Calculated properties

| Formula | Space group | System | Theory | V/N [Å^3/atom] |
|---|---|---|---|---|
| La2AuAg3 | Pmm2 | at 2 GPa | r²SCAN | 23.8 |